ZrCp(NMe2)3 adsorbed on α-cristobalite SiO2(101) with 2.4 OSiMe3 and 2.4 OH per nm² (adsorbed without dissociation, 0.61/nm²) was studied in RPBE-D3//r2SCAN+rVV10 (remark: not checked against measurements; distant slab atoms move, so it may depend on the cell's size; one of several forms of this termination), where its adsorption energy (negative if bound) equals -0.73 eV.
An O atom (bonded to 1 In, 2 Ga and 1 Zn; to 2 Ga and 1 Zn without the defect; 3.69 Å from the defect) at interstitial H (charge -1; as H on metal; nearest metals In at 1.7 Å, Ga at 1.9 Å, Ga at 2.9 Å, In at 3.4 Å and In at 3.5 Å) in non-crystalline InGaZnO4 was studied in r²SCAN (remark: not checked against measurements; a learned potential made the glass; usually not the lowest form at this charge; without the cell's charged background, about 0.2 eV higher per unit of positive charge; with the core hole its sign may differ), where its initial-state O 1s binding energy relative to the average for oxygen in the defect-free film equals 0.01 eV and its initial-state chemical shift of the O 1s XPS binding energy from the same atom's defect-free value equals -0.59 eV.